Calculated properties

1. Hf$_{2}$PtS$_{5}$Se, ultrathin sheet, uniaxial strain of +2% in the sheet plane, transverse to the shortest primitive vector, no Poisson relaxation: HSE06@PBE calculated band gap 1.86 eV
2. Nb2WMo (space group P2/m), -1.2% biaxial strain in the (100) plane: DFT-r2SCAN calculated band gap 0.00 eV
3. W4S3Se5 (space group P3m1): optB86b-vdW calculated band gap 0.75 eV
4. zinc-blende BP (space group F-43m): r2SCAN+D3(BJ) calculated band gap 1.40 eV; vs expt.: band gap 2.0 eV (zinc blende)